DFT results

At the PBEsol at r2SCAN's lattice level, the (C_O + Zr_Hf) complex in HfO2 (#29) (q = -2, 4-coordinate O site, point group C1) shows an average distance between the defect C atom and 3 neighboring Hf atoms of 2.115 angstrom.